Relaxed structures from a DFT study of these cases:
- cleavage on the (111) plane of FeAl (Pm-3m)
- the (111) surface of FeAl (Pm-3m)

They can include metastable forms, forms that only their symmetry keeps from distorting, and reference structures, such as a clean host or a free molecule. Many lattices were held, and may come from another functional. Learned potentials proposed many of the starting structures, and made any amorphous part.

A slab (10 Al and 10 Fe atoms), relaxed in r2SCAN with the first 6 atoms held:
20
Lattice="4.0162 0 0 2.0081 3.4782 0 0 0 29.7" pbc="T T F"
Al 0 0 12.808
Fe 4.016 2.319 13.628
Al 2.008 1.159 14.448
Fe 0 0 15.268
Al 4.016 2.319 16.088
Fe 2.008 1.159 16.908
Al 4.016 2.319 6.506
Al 0 0 7.917
Fe 4.016 2.319 8.772
Al 2.008 1.159 9.533
Fe 0 0 10.276
Al 4.016 2.319 11.216
Fe 2.008 1.159 11.989
Al 0 0 17.766
Fe 4.016 2.319 18.509
Al 2.008 1.159 19.374
Fe 0 0 20.304
Al 4.016 2.319 20.794
Fe 2.008 1.159 22.139
Fe 4.016 2.319 22.941

A slab (10 Al and 10 Fe atoms), relaxed in r2SCAN with the first 6 atoms held:
20
Lattice="4.0162 0 0 2.0081 3.4782 0 0 0 29.7" pbc="T T F"
Al 4.015 0 12.808
Fe 4.015 2.319 13.628
Al 2.007 1.159 14.448
Fe 4.015 0 15.268
Al 4.015 2.319 16.088
Fe 2.007 1.159 16.908
Al 4.015 2.319 6.509
Al 4.015 0 7.924
Fe 4.015 2.319 8.774
Al 2.007 1.159 9.537
Fe 4.015 0 10.284
Al 4.015 2.319 11.217
Fe 2.007 1.159 11.992
Al 4.015 0 17.71
Fe 4.015 2.319 18.597
Al 2.007 1.159 19.324
Fe 4.015 0 20.237
Al 4.015 2.319 21.11
Fe 2.007 1.159 21.798
Fe 4.015 0 22.338

A slab (10 Al and 10 Fe atoms), relaxed in r2SCAN with the first 6 atoms held:
20
Lattice="4.0162 0 0 2.0081 3.4782 0 0 0 28.1" pbc="T T F"
Fe 2.008 1.159 11.989
Al 0 0 12.808
Fe 4.016 2.319 13.628
Al 2.008 1.159 14.448
Fe 0 0 15.268
Al 4.016 2.319 16.088
Al 4.007 2.333 6.283
Fe 1.999 1.175 7.075
Al 4.009 0.014 7.909
Fe 4.011 2.332 8.699
Al 2.004 1.17 9.53
Fe 4.014 0.008 10.35
Al 4.015 2.323 11.158
Fe 2.009 1.157 16.898
Al 2.01 3.474 17.756
Fe 4.018 2.312 18.545
Al 2.009 1.152 19.28
Fe 2.013 3.471 20.388
Al 4.023 2.312 21.004
Fe 2.014 1.154 21.573

A slab (20 Al and 20 Fe atoms), relaxed in r2SCAN with the first 12 atoms held:
40
Lattice="4.0162 0 0 0 6.9563 0 0 0 28.1" pbc="T T F"
Fe 2.008 1.159 11.989
Fe 0 4.638 11.989
Al 0 0 12.808
Al 2.008 3.478 12.808
Fe 0 2.319 13.628
Fe 2.008 5.797 13.628
Al 2.008 1.159 14.448
Al 0 4.638 14.448
Fe 0 0 15.268
Fe 2.008 3.478 15.268
Al 0 2.319 16.088
Al 2.008 5.797 16.088
Al 0 2.319 6.286
Al 2.008 5.797 6.286
Fe 2.008 1.159 7.097
Fe 0 4.637 7.097
Al 0 0 7.914
Al 2.008 3.478 7.914
Fe 0 2.319 8.701
Fe 2.008 5.797 8.701
Al 2.008 1.159 9.541
Al 0 4.638 9.541
Fe 0 0 10.352
Fe 2.008 3.478 10.352
Al 0 2.319 11.163
Al 2.008 5.797 11.163
Fe 2.008 1.159 16.894
Fe 0 4.637 16.894
Al 0 0 17.753
Al 2.008 3.478 17.753
Fe 0 2.319 18.542
Fe 2.008 5.797 18.542
Al 2.008 1.159 19.275
Al 0 4.637 19.275
Fe 0 0 20.382
Fe 2.008 3.478 20.382
Al 0 2.319 21.002
Al 2.008 5.797 21.002
Fe 2.008 1.159 21.567
Fe 0 4.637 21.567

A slab (20 Al and 20 Fe atoms), relaxed in r2SCAN with the first 12 atoms held:
40
Lattice="4.0162 0 0 0 6.9563 0 0 0 29.7" pbc="T T F"
Al 0 0 12.808
Al 2.008 3.478 12.808
Fe 0 2.319 13.628
Fe 2.008 5.797 13.628
Al 2.008 1.159 14.448
Al 0 4.638 14.448
Fe 0 0 15.268
Fe 2.008 3.478 15.268
Al 0 2.319 16.088
Al 2.008 5.797 16.088
Fe 2.008 1.159 16.908
Fe 0 4.638 16.908
Al 2.008 5.423 6.36
Fe 0 4.524 7.276
Al 2.008 3.255 7.826
Al 0 6.954 7.899
Fe 0 2.367 8.688
Fe 2.008 5.703 8.711
Al 2.008 1.121 9.489
Al 0 4.654 9.642
Fe 0 0.034 10.315
Fe 2.008 3.448 10.342
Al 0 2.328 11.18
Al 2.008 5.798 11.174
Fe 2.008 1.164 11.977
Fe 0 4.636 12.026
Al 0 0.004 17.743
Al 2.008 3.473 17.695
Fe 0 2.332 18.577
Fe 2.008 5.78 18.572
Al 0 4.65 19.337
Al 2.008 1.142 19.367
Fe 2.008 3.489 20.204
Fe 0 6.933 20.212
Al 0 2.259 21.018
Al 2.008 5.841 21.062
Fe 0 4.515 21.821
Fe 2.008 1.283 21.88
Fe 2.008 3.514 22.301
Al 0 6.93 22.583

A slab (20 Al and 20 Fe atoms), relaxed in r2SCAN with the first 10 atoms held:
40
Lattice="4.0162 0 0 0 6.9563 0 0 0 28.9" pbc="T T F"
Fe 0 2.319 12.808
Fe 2.008 5.797 12.808
Al 2.008 1.16 13.628
Al 0 4.638 13.628
Fe 0 0 14.448
Fe 2.008 3.478 14.448
Al 0 2.319 15.267
Al 2.008 5.797 15.267
Fe 2.008 1.16 16.087
Fe 0 4.638 16.087
Fe 2.033 1.126 6.798
Al 0.023 6.625 6.809
Al 2.028 3.645 7.025
Fe 0.022 2.043 7.581
Fe 2.03 5.961 7.82
Al 0.018 4.6 8.632
Al 2.024 1.182 8.987
Fe 2.024 3.518 9.467
Fe 0.016 6.914 9.474
Al 0.013 2.321 10.317
Al 2.02 5.794 10.349
Fe 0.01 4.631 11.133
Fe 2.017 1.176 11.251
Al 2.014 3.501 11.966
Al 0.006 6.94 11.959
Al 2.003 3.495 16.936
Al 4.011 6.934 16.929
Fe 4.008 2.302 17.644
Fe 1.999 5.804 17.762
Al 4.005 4.641 18.546
Al 1.996 1.157 18.578
Fe 1.993 3.521 19.421
Fe 4.001 6.917 19.428
Al 4.001 2.296 19.908
Al 1.991 5.835 20.263
Fe 3.995 4.473 21.075
Fe 1.986 1.436 21.314
Al 3.997 6.79 21.87
Fe 3.992 2.352 22.097
Al 1.986 3.81 22.087
